{"formula": "YHfPt₄Ge₂", "sg": "P6̄m2", "xc": "sX-LDA", "calculated band gap E_g [eV]": 0.00}
{"formula": "RbK₃Zn₂As₂H₂", "sg": "Pm", "case": "-3.6% uniaxial strain along [001], other dimensions held", "xc": "evGW@r2SCAN", "calculated band gap E_g [eV]": 3.27}
{"formula": "Sc₂AlN₃", "sg": "Immm", "case": "-1% uniaxial strain along [001]", "xc": "HLE17", "calculated band gap E_g [eV]": 0.96}
{"formula": "famatinite Cu3SbS4", "sg": "I-42m", "case": "+2% uniaxial strain along [100]", "xc": "HSE", "remark": "doubtful", "calculated band gap E_g [eV]": 0.79, "experimental value": "unstrained Cu3SbS4 (famatinite, I-42m): band gap = 0.74 eV (298 K)"}
{"formula": "KRb₃H₄Po₄", "sg": "Imm2", "xc": "HSE", "remark": "doubtful", "calculated band gap E_g [eV]": 0.42}
{"formula": "MgBi2HfO6", "sg": "R3", "xc": "HSE", "calculated band gap E_g [eV]": 4.38}
{"formula": "Mg₄SeTe₃", "sg": "I4̄2m", "case": "+0.8% biaxial strain in the (001) plane", "xc": "HSE", "calculated band gap E_g [eV]": 3.04}
{"formula": "Ag₃InSnBi", "sg": "R3", "xc": "DFT-LDA", "calculated band gap E_g [eV]": 0.00}